We ran HSE06 on a germanium vacancy close to the interface between SiO2 and Si0.75Ge0.25(110) strained to the Si lattice constant (interface 2, 4.6 Å into Si0.75Ge0.25, 4×Si coordination) (remark: one site in one model; a metastable level; the defect moves or rebonds away from this site; a nearby site is lower; a lower state of another sort isn't counted; this method missed its lab check; includes rebonding) and found that its vertical level above valence band of Si0.75Ge0.25 (charge +1 to 0) is 0.11 eV and its mass-weighted displacement ΔQ between the charge states (+1/0) is 14.8 amu^½ Å.